Calculated properties

formula & space group & method & D(E) averaged from about 0.4 eV below to about 0.4 eV above EF [states/eV per atom] \\
\hline
orthorhombic Hf₃P₂ & Pnma, #62 & DFT (PBE) & 0.434 \\